First-principles data

(cyclopentadienyl)tris(dimethylamido)hafnium adsorbed on a full inhibitor layer of (dimethylamino)trimethylsilane (bound by SiMe3(NMe2) → SiC5H14N* + ½ H2; 2.0 per nm²) on clean W(110) (1.48 nm² cell) was studied in r2SCAN+rVV10, where its shortest distance from the molecule's C to an inhibitor's H equals 2.58 angstrom, its z(Hf, precursor) − z(top heavy atom, undisturbed layer) equals 2.7 angstrom and its net QTAIM (Bader) charge of the adsorbed species equals 0.00 e.